DFT results

Q: What does DFT-r2SCAN give for B3CSc2 in Cmcm, No. 63?
A: The net magnetization is 0.0 μB/atom.